DFT results

Q: What does r2SCAN+rVV10 give for MoO2Cl2 adsorbed on a full inhibitor layer of hexafluoroacetylacetone (enol) (bound by Hhfac + OH* → C5HO2F6* + H2O; 2.7 per nm²) on amorphous Al2O3 with 7.2 OH/nm² (1.11 nm² supercell) (remark: one patch of a glass that a learned potential made; the slab has a lower form)?
A: The d(Mo_mol···F_inh), shortest is 3.21 angstrom, the Δz of the precursor's Mo from the undisturbed layer's top heavy atom, positive above it is 0.3 angstrom and the sum of the Bader net atomic charges over the adsorbed molecule is 0.02 e.